DFT results

compound & space group & case & method & remark & formation energy [eV] \\
\hline
MgZn$_{3}$SeTe$_{3}$ & R3m, no. 160 & neutral Se-on-Te antisite defect (site 3 of 3), 32-atom cell, from the pure elements & OFR2 & doubtful: it includes the strain energy of another functional's geometry & -0.35 \\